At the DFT-PBEsol level, the (110) surface of MgHfZrAg [P4mm] (t_film = 4.5 Å) shows a WF of 3.71 eV.
According to DFT (r2SCAN), the (110) surface of LaRhGe [I41md] (7.6 Å film) has a WF of 3.47 eV.
According to hybrid DFT (HSE06), the (110) surface of Ag4Cu3 [C2/m] (10.9 Å film) has a WF of 4.15 eV.
According to DFT (r2SCAN), the (0001) surface of Pd [R-3m] (t_film = 20.4 Å) has a WF of 5.25 eV. Experimentally, Pd (Fm-3m) has a work function of 4.97 eV (after 1000 h outgassing at 900 K, photoelectric).
According to hybrid DFT (HSE06), a (0001) film of Pt2Cu (about 13 Å thick, with Ni for the outermost Pt) has a WF of 5.04 eV.
According to DFT (LDA), the (11-20) surface of KRhTe2 [R3m] (t_film = 10.2 Å) has a WF of 3.80 eV.
At the DFT (r2SCAN) level, the (010) surface of MgRh3In2 [Cmmm] (13.4 Å film) shows a WF of 4.40 eV.
At the BEEF-vdW level, a film, in (10-10) orientation, of Nb2Co3Sn (approximately 9 Å thick, indexed in the ordered unit cell, with Rh on the outermost Co sites) shows a WF of 4.54 eV.
According to DFT-PBEsol, the (110) surface of RhSn4 [Ccce] (t_film = 5.5 Å) has a WF of 4.40 eV.
At the rVV10 level, a film, in (0001) orientation, of Ru2IrO6 (slab thickness ca. 8 Å, Miller indices {111} referred to the underlying cubic lattice) shows a WF of 5.52 eV.
At the DFT-PBEsol level, the (11-20) surface of AuIn2SnBi [P3m1] (4.5 Å film) (remark: doubtful) shows a WF of 4.09 eV.
According to DFT (r2SCAN), the (10-10) surface of LuIrSn [P-62m] (t_film = 19.3 Å) has a WF of 3.81 eV.
According to optB88-vdW, the (10-10) surface of Y6MnSn2 [P-62m] (t_film = 20.9 Å) has a WF of 2.66 eV.
According to hybrid DFT (HSE06), a film, in (110) orientation, of Ca4Al2N (thickness ≈ 8 Å, indices referred to the ordered cell) has a WF of 2.78 eV.
According to hybrid DFT (HSE06), the (110) surface of VRuGa [I4mm] (t_film = 10.6 Å) has a WF of 4.77 eV.
According to BEEF-vdW, the (100) surface of HfAu5 [C2/m] (t_film = 8.8 Å) has a WF of 5.08 eV.
According to hybrid DFT (HSE06), the (100) surface of SnZn2Sb2 [I4cm] (t_film = 4.2 Å) has a WF of 4.37 eV.
At the DFT-PBEsol level, the (001) surface of Sr4Au2N [I4/mmm] (t_film = 15.7 Å) shows a WF of 2.62 eV.
At the vdW-DF3-opt2 level, the (110) surface of SrCa2Zn3 [P4/mmm] (t_film = 7.8 Å) shows a WF of 3.24 eV.
At the hybrid DFT (HSE06) level, the (110) surface of NbRuNiAl [F-43m] (t_film = 8.6 Å) shows a WF of 4.40 eV.
At the DFT-PBEsol level, the (100) surface of LiO3 [Imm2] (t_film = 8.2 Å) shows a WF of 5.27 eV.
According to HISS, a film, in (001) orientation, of Au2Ga5 (thickness ≈ 10 Å, indices referred to the ordered cell) has a WF of 4.35 eV.
According to optB88-vdW, the (010) surface of Pd5Au [C2/m] (t_film = 12.4 Å) has a WF of 4.97 eV.
According to HSE12, the (110) surface of Zr2Ti2N3 [C2/m] (9.0 Å film) has a WF of 3.02 eV.
According to HISS+SOC, the (11-20) surface of TaVMoC2 [R3m] (t_film = 9.1 Å) has a WF of 3.76 eV.
At the PBEsol+D3(BJ) level, the (100) surface of Mg2Zn3Al2 [C2/m] (9.1 Å film) shows a WF of 3.92 eV.
According to vdW-DF3-opt1, the (11-20) surface of MoN2 [P-6m2] (t_film = 14.4 Å) has a WF of 3.67 eV.
At the DFT-PBEsol level, a (11-20) film of Mn2FeCo (about 7 Å thick, with Ni for the outermost Mn) (remark: doubtful) shows a WF of 4.32 eV.
At the hybrid DFT (HSE06) level, a film, in (10-11) orientation, of Pt2Sn5 (thickness ≈ 8 Å) shows a WF of 4.28 eV.
According to DFT-PBEsol, the (001) surface of MoGe2O6 [C2/c] (t_film = 7.9 Å) has a WF of 5.28 eV.
According to HISS+SOC, the (100) surface of Ti2Pt2Pd [P4/mbm] (t_film = 10.9 Å) has a WF of 4.39 eV.
At the DFT-PBEsol level, the (11-20) surface of 6R-CaSi2 [R-3m] (7.7 Å film) shows a WF of 3.57 eV.